Relaxed structures from a DFT study of Hf on Al's site next to Ti on Al's site in AlN (P63mc)

They can include metastable forms, forms that only their symmetry keeps from distorting, and reference structures, such as a clean host or a free molecule. Many lattices were held, and may come from another functional. Learned potentials proposed many of the starting structures, and made any amorphous part.

A supercell with the defect (78 Al, 1 Hf, 80 N and 1 Ti atoms, charge +1, net moment 1 μB), relaxed in HSE06:
160
Lattice="-12.4285 0 0 6.2142 -5.3817 9.9579 -1.5536 13.4542 0" pbc="T T T"
Al -3.118 1.802 0.002
Al -12.466 1.861 0.002
Al -7.753 4.501 0.016
Al -4.665 4.478 0.007
Al -1.566 4.5 0.001
Al -12.429 7.165 0.001
Al -9.304 7.156 0.015
Al -6.213 7.172 0.016
Al -3.123 7.151 0.008
Al -10.84 9.8 0.001
Al -1.597 9.793 0.008
Al -7.757 9.857 0.001
Al -4.669 9.859 0.003
Al -9.261 12.554 0.001
Al -6.222 12.561 0.005
Al -3.185 12.557 0.009
N -10.878 -0.898 1.927
N -7.769 -0.9 1.894
N -4.663 -0.895 1.901
N -1.562 -0.894 1.9
N -9.322 1.794 1.892
N -6.217 1.787 1.894
N -3.108 1.793 1.898
N -0.002 1.798 1.894
N -10.877 4.481 1.896
N -7.764 4.491 1.927
N -4.659 4.481 1.906
N -1.554 4.484 1.899
N -9.312 7.168 1.925
N -6.216 7.172 1.928
N -3.11 7.168 1.907
N 0 7.174 1.897
N -10.875 9.863 1.893
N -7.765 9.867 1.903
N -4.66 9.867 1.904
N -1.556 9.855 1.901
Al -10.878 0.925 2.509
Al -7.766 0.897 2.49
Al -4.66 0.897 2.49
Al -1.557 0.901 2.492
Al -9.326 3.59 2.487
Al -6.207 3.578 2.485
Al -3.104 3.586 2.49
Al -0.002 3.595 2.494
Al -10.88 6.273 2.484
Al -7.761 6.279 2.531
Al -4.659 6.271 2.499
Al -1.552 6.275 2.487
Al -9.317 8.972 2.486
Al -6.212 8.973 2.496
Al -3.113 8.961 2.493
Al 0 8.963 2.492
Al -10.854 11.647 2.509
Al -1.582 11.643 2.503
Al -7.763 11.662 2.492
Al -4.668 11.662 2.494
N -9.323 -1.789 4.392
N -6.215 -1.784 4.388
N -3.103 -1.784 4.386
N -0.004 -1.796 4.39
N -7.769 0.898 4.387
N -4.655 0.895 4.388
N -1.548 0.899 4.387
N 1.549 0.897 4.391
N -9.331 3.577 4.381
N -6.202 3.571 4.38
N -3.098 3.582 4.388
N 0.003 3.587 4.391
N -4.652 6.272 4.404
N -1.547 6.274 4.382
N 1.544 6.273 4.38
N -9.327 8.987 4.378
N -6.211 8.982 4.402
N -3.103 8.97 4.387
N 0.001 8.972 4.389
N -7.762 6.28 4.485
Al -9.362 7.202 4.949
Al -7.769 -0.893 4.982
Al -4.657 -0.894 4.979
Al -1.551 -0.89 4.982
Al 1.548 -0.896 4.98
Al -9.325 1.784 4.983
Al -6.208 1.779 4.979
Al -3.102 1.789 4.978
Al -0.002 1.797 4.985
Al -7.764 4.43 4.95
Al -4.653 4.467 4.967
Al -1.55 4.482 4.978
Al 1.553 4.483 4.977
Al -6.174 7.198 4.997
Al -3.088 7.177 4.965
Al -0.004 7.176 4.973
Al -7.776 9.88 4.967
Al -4.645 9.883 4.968
Al -1.552 9.866 4.982
Al 1.547 9.874 4.984
N -7.755 4.341 6.846
N 2.999 7.257 6.845
N -6.227 -3.57 6.865
N 0.002 -3.583 6.88
N 3.09 -3.562 6.88
N -3.075 -3.55 6.864
N -7.774 -0.895 6.877
N -4.653 -0.901 6.88
N -1.542 -0.885 6.878
N 1.545 -0.897 6.878
N -6.2 1.761 6.88
N -3.098 1.784 6.879
N 0.003 1.797 6.882
N 3.094 1.765 6.877
N -4.649 4.46 6.868
N -1.547 4.481 6.881
N 1.562 4.487 6.881
N -6.101 7.242 6.924
N -3.067 7.183 6.86
N -0.013 7.183 6.869
Ti -7.84 6.235 7.291
Al -4.578 6.252 7.409
Al -6.191 9.058 7.409
Al -6.218 -1.773 7.462
Al -3.089 -1.768 7.468
Al -0.001 -1.792 7.472
Al 3.097 -1.778 7.47
Al -7.769 0.893 7.469
Al -4.646 0.887 7.472
Al -1.544 0.9 7.475
Al 1.543 0.886 7.475
Al -6.184 3.539 7.47
Al 3.085 3.539 7.473
Al -3.089 3.57 7.467
Al 0.004 3.584 7.473
Al -1.539 6.274 7.464
Al 1.511 6.282 7.47
Al -3.099 8.973 7.456
Al -0.003 8.975 7.465
Al 3.084 9.019 7.471
N -4.667 -4.321 9.315
N -4.531 6.192 9.315
N -1.563 -4.491 9.364
N 1.552 -4.486 9.367
N 4.66 -4.481 9.372
N -6.227 -1.755 9.361
N -3.09 -1.756 9.371
N -0.003 -1.797 9.376
N 3.104 -1.789 9.371
N -4.653 0.904 9.375
N -1.541 0.897 9.377
N 1.543 0.884 9.377
N 4.654 0.905 9.37
N 3.078 3.548 9.368
N -6.213 3.586 9.371
N -3.082 3.555 9.371
N 0.003 3.578 9.374
N 4.506 6.187 9.367
N -1.531 6.268 9.364
N 1.516 6.271 9.364
Hf -6.228 7.17 9.825
Al 0.001 -3.589 9.954
Al -3.075 -3.527 9.957
Al -4.661 -0.886 9.956
